Calculated properties

GW (G₀W₀@r2SCAN) run on C-type Sc₂O₃ finished: calculated minimum direct energy gap = 6.51 eV, spectral weight of the quasiparticle peak at the VBM = 0.77, QP renormalization factor Z_CBM = 0.80; vs lab value: band gap = 6.0 eV (approximate)
r2SCAN+U run on barium indium chromium fluoride (BaIn₂CrF₈) in P1̄, No. 2 finished: Ba 5p electron count per atom (filled states) = 5.9, mean energy of the filled barium 5p states measured from the valence band edge = -11.53 eV, In 5s electron count per atom (filled states) = 0.8, mean energy of the filled indium 5s states measured from the valence band edge = -4.31 eV, In 5p electron count per atom (filled states) = 0.8, mean energy of the filled indium 5p states measured from the valence band edge = -4.04 eV
DFT-r2SCAN run on WO3 in Cmcm finished: C44 = 70.5 GPa, C55 = 69.7 GPa, C66 = 49.8 GPa
DFT-HSE06 run on silver cobalt fluoride (Ag₂CoF₆) in P4₂/mnm, No. 136 finished: calculated band gap = 0.00 eV
DFT-r2SCAN run on strontium manganese nitride (Sr₃MnN₄) in P1, No. 1 finished: avg. Bader charge (Sr) = 1.46 e, avg. Bader charge (Mn) = 1.54 e, avg. Bader charge (N) = -1.48 e
r2SCAN shifted to the HSE06 gap run on cerium neptunium oxide (Ce₃NpO₈) in R3̄m, No. 166 finished: static refractive index n(0) = 2.44, ε_inf = 5.93, index of refraction at 589 nm = 2.85, Δn (long-wavelength limit) = 0.121, birefringence at a wavelength of 589 nm = 0.698, direct-transition absorption onset at α = 1 × 10⁴ cm⁻¹ = 1.91 eV
r2SCAN+U run on Co₃O₂F₄ in P1̄, No. 2 finished: atomic volume = 11.0 A^3/atom
r2SCAN+U run on RaFeAtO₆ in P312, No. 149 finished: principal EFG component V_zz at the Ra site = -24.5 ×10²¹ V/m², quadrupole asymmetry parameter for radium = 0.00, principal EFG component V_zz at the Fe site = 1.39 ×10²¹ V/m², quadrupole asymmetry parameter for iron = 0.02, principal EFG component V_zz at the At site = 1.89 ×10²¹ V/m², quadrupole asymmetry parameter for astatine = 0.01